Calculated properties

With PBEsol on HSE06 geometries, we obtain for a substitutional beryllium dopant in diamond cubic Si (charge -1, spin 1/2, about C3v symmetry, nucleus: Si with 4 Si at 2.36 to 2.38 Å, 5.77 Å from the atom with the most spin, mean of 3 alike) (remark: probably depends on the cell's size) a net spin on the atom (in its Voronoi cell) of 0.025 electrons.
Calculations on a complex of a carbon vacancy and an interstitial hydrogen atom in 4H-SiC (space group No. 186) (4H polytype, charge 0, spin 1/2, on the quasi-cubic site of C, about Cs symmetry, nucleus: Si with 4 C at 1.88 to 1.91 Å, 6.25 Å from the atom with the most spin) with r²SCAN on HSE06 geometries yield a net spin on the atom (in its Voronoi cell) of 0.014 electrons.
With DD-PBE0 on HSE06 geometries, we obtain for interstitial W in monoclinic HfO2 (space group P21/c) (charge +3, spin 1/2, about C1 symmetry, nucleus: Hf with 7 O at 2.07 to 2.21 Å, 2.85 Å from the atom with the most spin) a net spin on the atom (in its Voronoi cell) of 0.084 electrons.
Calculations on vanadium (V, which isn't a vacancy) on Si's site in α-quartz SiO2 (space group P3221) (charge 0, spin 1/2, about C2 symmetry, nucleus: Si with 4 O at 1.61 to 1.62 Å, 3.14 Å from the atom with the most spin, mean of 2 alike) with r²SCAN on HSE06 geometries yield a net spin on the atom (in its Voronoi cell) of 0.004 electrons.